Formula  Symmetry  Case  Functional  Remark  Result
monoclinic barium carbonate  -  substitutional Ge impurity at the C site, 1 in every 8 substituted  TPSS  -  calculated largest Eg near the Fermi energy 3.240 eV; calculated occupied-unoccupied gap 3.240 eV
tetragonal yttrium orthoniobate  -  (001) face, 13.6-Å-thick slab  SCAN+rVV10  -  electron affinity (EA) 3.4 eV
Ni2PdCo  No. 119  (100) face, 5.4-Å-thick slab  HSE06 hybrid DFT  -  calculated bandgap 0.0 eV
Tl2Li5  No. 166  neutral Li vacancy (site 1 of 3), supercell of 28 atoms  DFT (PBEsol)  -  near-Fermi-level density of states (DOS, window half-width ≈ 0.4 eV) 0.356 states/eV per atom
Au2CsF7  No. 15  -  r2SCAN+D3(BJ)-ATM  -  ΔHf -1.6 eV/atom
Ga3Al2NP4  -  (010) film, about 8 Å thick (on the ordered crystal's own axes), with Sb for the outermost P  r2SCAN meta-GGA  -  VBM depth below vacuum 5.0 eV
EuLi2GeS4  No. 121  (100) face, 6.5-Å-thick slab  HISS  -  maximum local spin moment 6.929 μ_B
NiCoFe3  No. 99  -  DFT (PBEsol)  -  elastic constant C13 71.13 GPa; elastic constant C33 170.6 GPa; elastic constant C44 110.9 GPa; maximum local spin moment 2.554 μ_B; Hill-averaged Poisson ratio 0.252; longitudinal sound velocity vl (polycrystalline) 4.747 km s⁻¹
LiCl2  No. 2  (100) face, 7.0-Å-thick slab  BLYP+D3  -  electron affinity (EA) 4.1 eV
RhCs4O4  No. 12  (010) face, 9.9-Å-thick slab  SevenNet-l3i5 (machine-learned potential)  -  surface energy 0.4 J m-2
At2Br  No. 5  2D form, 4 monolayers  r2SCAN+rVV10  -  hole effective mass (harmonic mean over directions) 1.140 m0
Nb3Ta5C2N2  No. 156  neutral Ta vacancy (site 3 of 5), vs. pure elements, 48 atoms/cell  DFT-LDA  doubtful: it includes the strain energy of another functional's geometry  ΔEf 3.4 eV
MoTa7  No. 139  (100) face, 6.9-Å-thick slab  r2SCAN meta-GGA  -  average nearest-neighbor distance ⟨dNN⟩ 2.769 angstrom; vertical distance between the film's topmost and bottommost nuclei 4.635 angstrom; shortest nearest-neighbor distance 2.743 angstrom
Sn3Au6Pd7  No. 123  neutral Sn vacancy (next to 4 Au and 8 Pd), supercell of 32 atoms  HSE06 hybrid DFT  -  near-Fermi-level density of states (DOS, window half-width ≈ 0.4 eV) 0.239 states/eV per atom
V2NbC  No. 63  -  optB88-vdW  -  calculated bandgap 0.0 eV
InAuPd5Sb  No. 38  -  r2SCAN meta-GGA  -  volume per atom 17 Å3/atom